{"compound": "lanthanum germanide La2Ge5", "space_group": "Cmmm, #65", "method": "r2SCAN meta-GGA", "plasma frequency [eV]": 3.42, "rms Fermi velocity [×10⁵ m/s]": 6.01, "resistivity times mean free path [×10⁻¹⁶ Ω m²]": 28.4, "lowest plasma frequency [eV]": 0.98, "highest plasma frequency [eV]": 4.35, "resistivity times mean free path along best axis [×10⁻¹⁶ Ω m²]": 18.6}